Within rev-vdW-DF2, an ordered monolayer of the alkene C6H12 (Ge-H* + R-CH=CH2 → Ge-CH2CH2R*, R = butyl) on Ge(111) with a full monolayer of atomic H in atop positions (remark: this kind of calculation missed its lab check) is found to have a most favorable packing density by energy per molecule (3.61 or 4.81) of 4.81 molecules/nm².
An ordered monolayer of the amine C10H6F17N (R-NH2 → RNH2*, R = 1H,1H,2H,2H-perfluorodecyl) on bare WC(0001), ending in W was studied in rev-vdW-DF2 (remark: this kind of calculation missed its lab check), where its grafting density giving the lowest per-molecule energy (of 2.28, 2.73 and 3.42) equals 3.42 molecules/nm².
An ordered monolayer of the sulfonic acid C4H10O3S (R-SO3H → RSO3* + H*, R = butyl, H* on a surface anion) on clean rutile SnO₂(110) slab was studied in BEEF-vdW on rev-vdW-DF2 geometries (remark: this kind of calculation missed its lab check; sensitive to the slab's thickness; at one density or more, not every molecule is bonded to the surface), where its grafting density giving the lowest per-molecule energy (of 2.33, 3.11 and 4.66) equals 2.33 molecules/nm².
Within rev-vdW-DF2, an ordered monolayer of the amine C6H7N (R-NH2 → RNH2*, R = phenyl) on bare θ-TaN(0001), Ta termination (remark: this kind of calculation missed its lab check; at one density or more, a ring has leant over, and binds through its carbons) is found to have a grafting density giving the lowest per-molecule energy (of 3.36, 3.84 and 4.48) of 3.36 molecules/nm².
An ordered monolayer of the thiol C11H22S (R-SH → RS* + ½ H2, R = undec-10-enyl) on pristine Co(0001) was studied in BEEF-vdW on rev-vdW-DF2 geometries (remark: this kind of calculation missed its lab check), where its grafting density giving the lowest per-molecule energy (of 3.81, 4.76 and 5.44) equals 3.81 molecules/nm².
Within rev-vdW-DF2, an ordered monolayer of the phosphonic acid C12H27O3P (R-PO(OH)2 → RPO3H* + ½ H2, R = dodecyl) on pristine Ru(10-10) (remark: this kind of calculation missed its lab check) is found to have a most favorable packing density by energy per molecule (3.49 or 4.36) of 4.36 molecules/nm².
Within r2SCAN+rVV10 on rev-vdW-DF2 geometries, an ordered monolayer of the carboxylic acid C7HF5O2 (R-COOH → RCOO* + ½ H2, R = pentafluorophenyl) on bare Al(111) (remark: this kind of calculation missed its lab check) is found to have a grafting density giving the lowest per-molecule energy (of 2.9, 3.63 and 4.15) of 4.15 molecules/nm².
An ordered monolayer of the sulfonic acid C4H10O3S (R-SO3H → RSO3* + H*, R = butyl, H* on a surface anion) on bare β-Ga2O3(010) was studied in optB88-vdW on rev-vdW-DF2 geometries (remark: this kind of calculation missed its lab check), where its grafting density giving the lowest per-molecule energy (of 1.46, 2.91 and 4.37) equals 1.46 molecules/nm².
Within optB88-vdW on rev-vdW-DF2 geometries, an ordered monolayer of the thiol C11H25NS (R-SH → RS* + H*, R = 11-aminoundecyl, H* on a surface anion) on clean GaN(10-10) surface (remark: this kind of calculation missed its lab check) is found to have a grafting density giving the lowest per-molecule energy (of 2.43, 3.04 and 4.06) of 4.06 molecules/nm².
An ordered monolayer of the phosphonic acid C11H25O3P (R-PO(OH)2 → RPO3H* + H*, R = undecyl, H* on a surface anion) on bare wurtzite ZnO(10-10) was studied in rev-vdW-DF2 (remark: this kind of calculation missed its lab check; at one density or more, a proton has passed between the heads, so the equation gives their average form; at one density or more, protons moved, so the layer isn't quite the equation's product), where its grafting density giving the lowest per-molecule energy (of 2.39, 2.98 and 3.98) equals 2.39 molecules/nm².
An ordered monolayer of the thiol C10H5F17S (R-SH → RS* + ½ H2, R = 1H,1H,2H,2H-perfluorodecyl) on bare CoSi2(111), ending in a Si-Co-Si trilayer was studied in r2SCAN+rVV10 on rev-vdW-DF2 geometries (remark: this kind of calculation missed its lab check), where its grafting density giving the lowest per-molecule energy (of 2.34, 2.73 and 3.28) equals 2.34 molecules/nm².
An ordered monolayer of the carboxylic acid C13H23F3O2 (R-COOH → RCOO* + ½ H2, R = 12,12,12-trifluorododecyl) on pristine Ni(111) was studied in r2SCAN+rVV10 on rev-vdW-DF2 geometries (remark: this kind of calculation missed its lab check), where its grafting density giving the lowest per-molecule energy (of 3.21, 3.85 and 4.81) equals 3.85 molecules/nm².